Calculated properties

Q: What does transition-state theory on HSE06-D3(BJ)//r2SCAN+rVV10 give for the reaction [C4H7O2]* + MoCl5 → Cl* + [C4H7O2]MoCl4 at a full inhibitor layer of butanoic acid (bound by nPrCOOH + NH2* → C4H7O2* + NH3; 4.3 per nm²), less one molecule per cell, on a-Si3N4 with 4.3 NH2/nm² and 4.3 NH/nm² (1.16 nm² cell, gas at 10 Pa) (remark: not checked against measurements; an unconfirmed saddle; its edge-sharing tetrahedra may be unusually reactive; one patch of a glass that a learned potential made; the separated products may be too high; the slab has a lower form; with estimated vibrations)?
A: The log10 of the net rate per site in s⁻¹, ignoring competing reactions (250 °C) is -14.7, the log10 of the net rate per site in s⁻¹, ignoring competing reactions (400 °C) is -11.9 and the log10 of the net rate per site in s⁻¹, ignoring competing reactions (550 °C) is -10.1.